{"formula": "intermetallic Ti3Co2Au3", "sg": "P-62m", "case": "Cd_Au center, 1 out of 9", "xc": "MACE-MPA-0 (machine-learned potential)", "substitution energy [eV]": 0.55}
{"formula": "intermetallic HfZr2Rh3", "case": "(001) thin film, thickness ≈ 15 Å, indices referred to the ordered cell, Ni substituted for the outermost Rh", "xc": "r2SCAN meta-GGA", "calculated Eg [eV]": 0.00}
{"formula": "CsIF6", "sg": "R-3", "xc": "PET-MAD-S 1.6 (machine-learned potential)", "bulk elastic modulus [GPa]": 14}
{"formula": "Cd3 S3 Te4 Zn4", "sg": "R3m", "case": "Bi_S center (site 2 of 3), 1 out of 9", "xc": "WC", "remark": "doubtful", "net magnetic moment of the simulation cell (spin only) [Bohr magnetons]": 0.002, "largest local spin magnetic moment μ_spin [Bohr magnetons]": 0.001}
{"formula": "ordered Ga0.2Al0.8P0.4As0.6", "sg": "Imm2", "case": "neutral V_Al center (site 2 of 4), supercell of 30 atoms", "xc": "r2SCAN meta-GGA", "net magnetic moment of the simulation cell (spin only) [Bohr magnetons]": 2.965, "largest local spin magnetic moment μ_spin [Bohr magnetons]": 0.286}
{"formula": "Pt1 S4 Se2 Ta2", "sg": "C2/m", "case": "isolated sheet, 1 layer thick", "xc": "HSE06+D3(BJ)", "mean density of states in a window of roughly ±0.2 eV centred on EF [states/eV per atom]": 0.115}
{"formula": "magnesium platinum silicide (Mg2Pt3Si)", "sg": "R-3m", "case": "Pb_Mg center, 1 out of 8", "xc": "HSE06 hybrid DFT", "remark": "doubtful: it includes the strain energy of another functional's geometry", "substitution energy [eV]": 2.13}
{"formula": "Na2Li2NpO5", "sg": "Cm", "xc": "HSE06 hybrid DFT", "net spin moment [μ_B/atom]": 0.10}
{"formula": "Heusler MnCo2Ge", "case": "Zn_Mn center, 1 out of 8", "xc": "r2SCAN+rVV10", "mean density of states in a window of roughly ±0.4 eV centred on EF [states/eV per atom]": 0.454, "spin polarization near the Fermi level [%]": 31.63, "net magnetic moment of the simulation cell (spin only) [Bohr magnetons]": 35.76, "largest local spin magnetic moment μ_spin [Bohr magnetons]": 3.246}
{"formula": "Ti2RhGa3", "sg": "P63/mmc", "xc": "BEEF-vdW", "mean density of states in a window of roughly ±0.4 eV centred on EF [states/eV per atom]": 0.619}
{"formula": "ordered Hf0.5Zr1.5Pt2GaBi", "sg": "C2", "xc": "DFT (PBEsol)", "cell volume per atom [Å³ per atom]": 20.9}
{"formula": "Fr2MnCl4", "sg": "I4/mmm", "case": "neutral Cl vacancy (next to 1 Mn), 28-atom cell", "xc": "HSE06 hybrid DFT", "average outward relaxation of the first-neighbor shell around the defect [Å]": 0.045, "largest displacement of a host atom [Å]": 0.100}
{"formula": "K2NiF4-type potassium tetrafluorocobaltate(II)", "case": "(001) surface, slab thickness = 13.0 Å", "xc": "r2SCAN meta-GGA", "surface formation energy [J m⁻²]": 0.23}
{"formula": "intermetallic TiRhAl5", "sg": "P4/mmm", "case": "Ni_Rh center, 1 out of 4", "xc": "r2SCAN meta-GGA", "a [Å]": 4.106, "c [Å]": 6.558, "average distance from the dopant site to its 8 nearest neighbors [Å]": 2.434, "per-atom volume change ΔV/V0 [%]": -1.135}
{"formula": "intermetallic Pt8GaCu7", "sg": "C2/m", "case": "near configuration", "xc": "r2SCAN meta-GGA", "mean density of states in a window of roughly ±0.4 eV centred on EF [states/eV per atom]": 0.448}
{"formula": "Zr4InGe", "sg": "P4/mcc", "case": "neutral Ge vacancy, 24-atom cell", "xc": "DFT-LDA", "mean density of states in a window of roughly ±0.4 eV centred on EF [states/eV per atom]": 0.999}